| Formula | Space group | System | Functional | Remark | Result | experiment |
|---|---|---|---|---|---|---|
| Ta3Nb3Pt2 | R32 | (10-10) surface, 8.4 Å film | HSE06 | doubtful: it includes the strain energy of another functional's geometry | surface energy 2.79 J/m² | - |
| GeO2 | C2/m | - | PBEsol | - | formation energy -1.73 eV per atom | GeO2 (phase not stated): formation enthalpy = -580 kJ/mol (298 K) |
| Pb₃SnS₄ | P2₁/m, no. 11 | neutral missing lead atom (V_Pb) (site 3 of 3), 32-atom cell | mBEEF | - | net spin moment of the cell 0.002 μB; largest spin moment on one atom 0.000 μB | - |
| scandium(III) sulfide(010) | C2/c, no. 15 | 10.8 Å film | WC | - | ionization energy 5.84 eV | - |
| Pt₃Ga(101) | I4/mcm, no. 140 | 11.2 Å film | rev-vdW-DF2 | - | density of states within about 0.2 eV of the Fermi level 0.658 states/eV per atom | - |
| rubidium tetrachlorochromate(II) | I4/mmm, no. 139 | (100)-oriented surface, 9.9 Å film | HSE12s | doubtful: it includes the strain energy of another functional's geometry | surface energy 0.14 J/m² | - |
| Ta₄AlC₃ MAX phase | - | - | SOGGA11 | - | density of states within about 0.4 eV of the Fermi level 0.320 states/eV per atom | - |
| MnGaSn | - | (001) film, about 12 Å thick, with In for the outermost Sn | TASK | - | magnetic moment 1.23 μB per atom | - |